Simulation summary

| formula | case | theory | remark | ¹⁷O QCC (C_Q) [MHz] |
|---|---|---|---|---|
| amorphous InGaZnO4 | O atom (bonded to 2 Ga and 2 Zn; 2.43 Å from the defect) at interstitial H (charge -1; as H on metal; nearest metals Zn at 1.7 Å, Ga at 1.8 Å, Zn at 2.7 Å, Ga at 2.9 Å and Zn at 3.0 Å) | LAK on r2SCAN geometries | such values missed their lab check; a learned potential made the glass; usually not the lowest form at this charge | -3.43 |